Simulation summary

* an O dangling bond (backed by one Si) with F in place of the O near the interface of SiO2 on Si0.5Ge0.5(001) strained to Si, 5.5 Å into the amorphous SiO2 from interface 1: r²SCAN (remark: one site in one model; not checked against measurements) passivation reaction energy (negative if exothermic) exchanging atoms with F$_2$ molecules and O$_2$ molecules at a Fermi level at mid-gap of Si$_{0.5}$Ge$_{0.5}$ -2.64 eV